First-principles data

The (110) facet of cubic BAs was studied in DFT (r2SCAN), where its ionization energy equals 5.28 eV. Within DFT (r2SCAN), the (101) facet of triclinic YBiSc2(BO3)4 (P-1, triclinic) is found to have a surface formation energy of 0.82 J m-2. The (001) facet of orthorhombic GaAlS3 (Pnma, orthorhombic) was studied in r2SCAN+rVV10, where its surface formation energy equals 0.27 J m-2. Within DFT (r2SCAN), orthorhombic KP4N7 (Pnma, orthorhombic) is found to have an enthalpy of formation of -0.65 eV atom⁻¹. Within DFT (r2SCAN), Zr4CN3 (R-3m) is found to have a theoretical E_g of 0.00 eV. orthorhombic Ta5B6 (Cmmm, orthorhombic) was studied in DFT (r2SCAN), where its mass density equals 13.76 g cm⁻³, its energy above the convex hull of competing phases equals -1 meV atom⁻¹, its crystal binding energy relative to isolated atoms equals 7.84 eV atom⁻¹ and its DOS(E_F) equals 0.23 per eV per atom. Within an estimate of Ce³⁺'s light (r2SCAN+U ΔSCF and a learned potential's force constants), orthorhombic Ba3Ga2N4 (Pnna, orthorhombic) is found to have an estimated Stokes shift of the Ce³⁺ emission of 0.18 eV and an est. emission FWHM per band (Ce³⁺ doublet, 300 K) of 176 meV. Within r2SCAN+rVV10, Na2LiBiO4 (P42/mnm) is found to have a mean atomic volume of 11.6 A^3/atom. triclinic W2Sb4O13 (P1, triclinic) was studied in r2SCANh, where its enthalpy of formation equals -1.72 eV atom⁻¹. Within DFT (r2SCAN), rhombohedral LiCa3YMg3SeS7 (R3m, rhombohedral) is found to have a high-frequency dielectric constant ε_∞ (r2SCAN) of 4.99. Within DFT (r2SCAN), tetragonal YNi6Si6 (P-4b2, tetragonal) is found to have an enthalpy of formation of -0.66 eV atom⁻¹. Within r2SCAN+rVV10, the (1-10) facet of triclinic LiMgMnIn13GaAs16 (P1, triclinic) is found to have a surface formation energy of 0.71 J m-2. tetragonal Ba3Ir4Ge16 (I4/mmm, tetragonal) was studied in r2SCAN+rVV10, where its total magnetic moment per atom equals 0.00 Bohr magnetons per atom. The (312) facet of tetragonal GaAl4N5 (I-4, tetragonal) was studied in DFT (r2SCAN), where its surface formation energy equals 2.43 J m-2. Within DFT (r2SCAN), the (10-17) facet of rhombohedral LaThB4C2 (R-3m, rhombohedral) is found to have a surface formation energy of 1.65 J m-2. Within DFT-PBEsol, hexagonal Li2HfN2 (P63/mmc, hexagonal) is found to have an elastic shear modulus of 62 GPa and an elastic modulus of 161 GPa. K2ZrO2(O2) (P-1) was studied in an optimally tuned hybrid with spin-orbit coupling, where its theoretical E_g equals 7.31 eV. Within the study of a defect (r2SCAN+rVV10, against HSE06's band edges), a H_i center in tetragonal In4SnSe4 (I-4, tetragonal) is found to have an E_form (mid-gap Fermi level, growth conditions favoring the defect) of 1.23 eV. Experimentally, CdTe (zincblende, F-43m) has a band gap of 1.43 eV (298 K). cubic CdTe (Pa-3, cubic) was studied in r2SCAN+rVV10, where its theoretical E_g equals 0.55 eV. Within DFT (r2SCAN), Pd5Pb (P-3m1) is found to have an enthalpy of formation of -0.19 eV atom⁻¹. Within DFT (r2SCAN), tetragonal HfZr3O8 (P-4m2, tetragonal) is found to have an elastic shear modulus of 41 GPa and an elastic modulus of 116 GPa. orthorhombic RaHfN2 (Pna21, orthorhombic) was studied in DD-RSH-CAM with spin-orbit coupling, where its theoretical DD-RSH-CAM E_g(min. direct) − E_g(fundamental) equals 0.00 eV. orthorhombic Zr6GeSi (Amm2, orthorhombic) was studied in DFT (r2SCAN), where its bulk elastic modulus equals 111 GPa. Within DFT (r2SCAN), rhombohedral Sr3(AsO4)2 (R-3m, rhombohedral) is found to have a mean atomic volume of 13.9 A^3/atom. Within DFT (r2SCAN), orthorhombic Ca2Ge is found to have an elastic shear modulus of 24 GPa and an elastic modulus of 59 GPa. monoclinic Ag2PbO2 (C2/c, monoclinic) was studied in G₀W₀@r2SCAN (with r2SCAN's spin-orbit coupling added), where its minimum vertical band gap from one-shot GW with spin-orbit coupling equals 2.44 eV and its theoretical energy difference between the lowest direct and fundamental quasiparticle gaps (G₀W₀ including spin–orbit coupling) equals 0.39 eV. monoclinic Ca2BiScO6 (P21/c, monoclinic) was studied in DFT (r2SCAN), where its theoretical E_g equals 2.70 eV. A P_S center in tetragonal ZnBeS2 (I-42d, tetragonal) was studied in r2SCAN, against HSE06's band edges, where its E_A − E_V equals 1.34 eV, its energy separation between the deepest defect level and the nearest band edge equals 1.34 eV, its acceptor-related photoluminescence band maximum ħω_max equals 2.38 eV and its classical carrier capture barrier ΔE_b equals 3.33 eV. Within DFT (LDA), tetragonal Ti2Ni4Pd5Al (P4/mmm, tetragonal) is found to have an enthalpy of formation of -0.60 eV atom⁻¹. Within hybrid DFT (HSE06), triclinic CuHf3V8O24 (P-1, triclinic) is found to have a magnetization of 0.00 T and an energy by which FM order is favored over the best competing order of -11.6 meV per magnetic atom. monoclinic HfZr4N (C2/c, monoclinic) was studied in DFT-PBEsol, where its bulk elastic modulus equals 121 GPa. monoclinic CuAlF4 (P21/c, monoclinic) was studied in DFT (r2SCAN), where its mean atomic volume equals 12.4 A^3/atom.